ωB97M-V//ωB97X-D3(BJ) run on gas-phase dissociation Zr(SiMe3)(OMe)3⁻ → Zr(SiMe3)(OMe)2⁻ + OCH3 (remark: not checked against measurements; a ground state's spin is unsure; the ion is at best metastable; a dipole-bound anion wouldn't show in this basis) finished: dissociation energy at 0 K = 4.61 eV
ωB97M-V//ωB97X-D3(BJ) run on gas-phase dissociation SbCl3(NMe3)⁻ → SbCl2(NMe3) + Cl⁻ (remark: not checked against measurements) finished: dissociation energy at 0 K = 1.44 eV